Simulation summary

According to DFT (LDA), layered hexagonal (held flat) AlN with Ca on 4.17% of the cation sites and Hf on 4.17% of the cation sites (stress-free, one quasi-random Al44Ca2Hf2N48 cell) (remark: not checked against measurements) has an a-axis length of 3.323 Å and a lattice constant c of 4.162 Å. At the RPBE level, the Σ19 (331)[1-10] symmetric tilt grain boundary in fluorite NiSi2 (remark: not checked against measurements) shows a work of separation per unit area of 1.42 J m⁻². According to PBEsol ΔSCF on r2SCAN geometries, the phosphorus-germanium pair (P_{N}–Ge_{Ga}) in GaN (charge +1, atom: Ge with 3 N at 1.88 Å and 1 P at 2.18 Å, part of the defect) (remark: such values missed their lab check) has a Ge 2p core-level shift with respect to Ge_Ga in the +1 charge state of -0.30 eV. At the RPBE//r2SCAN+rVV10 level, H2 adsorbed on Cu(100), with half a layer of Cl in fourfold hollows (c(2×2)) (1.01 nm² cell) (remark: not checked against measurements) shows a molecular adsorption energy, E(surface + molecule) − E(surface) − E(molecule) of 0.03 eV. At the r2SCAN-D4//ωB97X-D3(BJ) level, the gas-phase dissociative ionization e⁻ + B(CH2SiMe3)Cl2 → BCl2⁺ + CH2SiMe3 + 2 e⁻ (remark: not checked against measurements) shows a thermochemical threshold E_th(0 K) of 11.78 eV. According to harmonic transition-state theory on rev-vdW-DF2, the reaction Mo(PF3)3* → Mo(PF3)2* + PF3* on Si-terminated Mo3Si(110) (remark: this method missed its lab check on barriers) has a log₁₀ of the forward rate constant k_f (s⁻¹) at 200 °C of 0.7, a log₁₀ of the forward rate constant k_f (s⁻¹) at 300 °C of 3.1, a log₁₀ of the forward rate constant k_f (s⁻¹) at 400 °C of 4.7 and a base-10 logarithm of the per-site reverse rate constant in s⁻¹ at 300 °C and unit coverages of 3.5. According to scalar-relativistic r2SCAN, an isolated neutral Co–Ir atom pair (vs. E_cm, classical scattering on the repulsive part of V(r), lowest state found) (remark: not checked against measurements) has an elastic momentum-transfer cross section Q_m at 100 eV of 4.04 Å², an elastic momentum-transfer cross section Q_m at 300 eV of 2.68 Å², an elastic momentum-transfer cross section Q_m at 1000 eV of 1.58 Å² and an elastic momentum-transfer cross section Q_m at 3000 eV of 0.889 Å². According to RPBE//r2SCAN+rVV10, the reaction SiH2Cl2(g) → SiH2Cl* + Cl* (dissociative adsorption; the two halves go to facing atoms of two dimer rows) at whichever two nearby dimer atoms give the lowest path (bare Si and bare Si) on clean Si(001)-2×1 with a lateral cell of four dimers (surface cell area 1.18 nm²) (remark: not checked against measurements; a state with two lone dangling bonds may have a lower, spin-polarized form; its electronic state is in doubt) has an E(product) − E(separated reactants) of -1.08 eV. At the transition-state theory on r2SCAN+rVV10 level, the reaction BH2* → BH* + H* (decomposition of an adsorbed fragment; the group's H moves to a surface Si atom that is three or more bonds from its site, and its B atom bonds to a surface Si atom that is two bonds from its site) at the two atoms of one dimer (Si-BH2 and Si-H) on otherwise clean Si(001)-2×1, with one C atom just under the site (2.36 nm² cell) (remark: this method missed its lab check on barriers; the surface rearranged as it relaxed) shows a log10(k/s⁻¹) at 400 °C of 6.6, a log10(k/s⁻¹) at 600 °C of 8.0, a log10(k/s⁻¹) at 800 °C of 8.9 and a log10(k/s⁻¹) at 1000 °C of 9.5. According to CCSD(T)//ωB97X-D3(BJ), the gas-phase dissociative ionization e⁻ + SiH3(Me-amd) → SiH3 + Me-amd⁺ (rearranged) + 2 e⁻ (Me-amd: N,N'-dimethylacetamidinato) (remark: not checked against measurements) has a thermochemical threshold E_th(0 K) of 12.17 eV. According to HSE06-D3(BJ)//r2SCAN+rVV10, the reaction [C6H4N3]* + Hf(NMe2)4 → NMe2* + [C6H4N3]Hf(NMe2)3 (Hf(NMe2)4 = tetrakis(dimethylamido)hafnium) at a full inhibitor layer of benzotriazole (bound by benzotriazole + NH2* → C6H4N3* + NH3; 3.4 per nm²), less one molecule per cell, on amorphous Si3N4 film surface with NH2 and NH site densities of 4.3 and 4.3 nm⁻², respectively (1.16 nm² surface unit cell) (remark: not checked against measurements; from a constrained structure, not a true saddle; its edge-sharing tetrahedra may be unusually reactive; one patch of a glass that a learned potential made; the slab has a lower form; the top may be a constrained point on the way into the layer) has a TS energy relative to separated reactants of 0.81 eV. According to RPBE//rev-vdW-DF2, SiH3N(C(CH3)(NCH3))(CH3)* → SiH2N(C(CH3)(NCH3))(CH3)* + H* on the Ru(10-11) surface (remark: it probably has a faster way to split; no saddle, as the path falls straight to the products; a reactant or product has no intact minimum) has a barrier along the proposed path, relative to the gas-phase reactant of -1.67 eV. According to transition-state theory on r2SCAN+rVV10, 3-hexyne adsorbed on bare (110) face of tungsten (in-plane cell area 1.13 nm², pressure of the gas 10 Pa) has a log₁₀ of the equilibrium fractional surface coverage of the undissociated molecule at 250 °C, reactions excluded of 0.0. At the HSE06-D3(BJ)//r2SCAN+rVV10 with a CCSD(T) cluster correction level, the etch step (*O)2(*S)SiF + CH3F(g) → (*O)2SiF2 + *S(CH3) (CH3F breaking the Si-S back bond; S in place of one of the site's O neighbours) on α-cristobalite SiO2(101) at a single-silanol coverage of 4.9 groups/nm² (1.63 nm² supercell) (remark: not checked against measurements) shows an E_ads of the reactant (negative if bound) of -0.37 eV. At the RPBE//rev-vdW-DF2 level, the reaction AlH2Cl* → AlHCl* + H* on Al/Ni-terminated NiAl(110) (remark: this method puts whole depositions too far uphill) shows a reaction energy with each species adsorbed separately of -0.25 eV. At the r2SCAN-D4//ωB97X-D3(BJ) level, C–Br bond cleavage on electron attachment to gas-phase CBr giving Br⁻ and neutral C (remark: not checked against measurements) shows a thermochemical threshold E_th(0 K) of 0.26 eV.